First-principles data

Task: estimate the HSE06 hybrid DFT result for TiPtAl5 (P4/mmm).
Answer: calculated band-gap energy 0.00 eV

Q: What does MS0 give for In2Te (Cmcm)?
A: The calculated band-gap energy is 0.00 eV.

Task: estimate the GW (G0W0 from HSE06) result for SiBr3 (hexabromodisilane) (R-3, no. 148) (under an applied pressure of 4 GPa).
Answer: calculated band-gap energy 6.32 eV

Task: estimate the HSE06 hybrid DFT result for ordered Si0.25Ge0.75O2 (P-4, no. 81) ((001) biaxial strain, ε = +2.4%).
Answer: calculated band-gap energy 6.13 eV

Q: What does r2SCAN+rVV10 give for TiWS2Te2 (P-6m2, no. 187) (uniaxial strain ∥ [11-20]: -2%)?
A: The calculated band-gap energy is 0.00 eV.

Task: estimate the r2SCAN+D3(BJ) result for Cu4As (I4/m, no. 87) (uniaxial strain ∥ [110]: +1.2%).
Answer: calculated band-gap energy 0.00 eV

Task: estimate the r2SCANh result for MgHgSn2As4 (I-4, no. 82).
Answer: calculated band-gap energy 0.51 eV

Q: What does rSCAN give for ordered Sn0.5Si0.5Pb3 (P3m1, no. 156)?
A: The calculated band-gap energy is 0.00 eV.

Q: What does r2SCAN meta-GGA give for Sr3TaN3 (Cmcm, no. 63)?
A: The calculated band-gap energy is 1.27 eV.

Q: What does HISS give for MgCdZn2S4 (Cm, no. 8) ((001) biaxial strain, ε = +2.4%)?
A: The calculated band-gap energy is 3.47 eV.

Task: estimate the DFT-LDA result for HfTaAl4 (F-43m).
Answer: calculated band-gap energy 0.00 eV

Q: What does DD-r2SCANH give for AlHfTaO6 (P42nm, no. 102)?
A: The calculated band-gap energy is 5.35 eV.

Task: estimate the TASK result for Cd2Zn3S3Se2 (Imm2, no. 44).
Answer: calculated band-gap energy 2.65 eV

Task: estimate the DD-RSH-CAM result for Na2LiWO3F3 (R3).
Answer: calculated band-gap energy 9.03 eV

Task: estimate the HSE06 hybrid DFT result for ordered MgSe0.5Te0.5 (R3m, no. 160).
Answer: calculated band-gap energy 2.60 eV

Task: estimate the HSE06 hybrid DFT result for IrAgCu2 (P4/mmm, no. 123).
Answer: calculated band-gap energy 0.00 eV

Task: estimate the HISS result for CrGa4 (Im-3m, no. 229).
Answer: calculated band-gap energy 0.00 eV

Q: What does HSE06 hybrid DFT give for ordered Sc0.625Ga0.375N (Pmmm, no. 47)?
A: The calculated band-gap energy is 1.80 eV.

Q: What does HSE06 hybrid DFT give for K2FeGeTe4 (I-42m, no. 121) (remark: doubtful: the cell isn't fully relaxed)?
A: The calculated band-gap energy is 0.92 eV.

Task: estimate the r2SCAN meta-GGA result for In2AlGaS4 (P1) (on the lattice of In2AlGaSe4).
Answer: calculated band-gap energy 1.65 eV

Q: What does PBEsol+SOC give for Pd4NiAu (P4/mmm, no. 123)?
A: The calculated band-gap energy is 0.00 eV.

Q: What does HSE06 hybrid DFT give for AgCuGa2O4 (P-6m2, no. 187) (under an applied pressure of 4.5 GPa)?
A: The calculated band-gap energy is 1.83 eV.

Q: What does optB86b-vdW give for Li2AuSi (F-43m, no. 216) (fixed Li2AuGe cell)?
A: The calculated band-gap energy is 0.00 eV.

Q: What does HSE06 hybrid DFT give for Cs2Hg3Zr2S8 (P-1, no. 2)?
A: The calculated band-gap energy is 3.05 eV.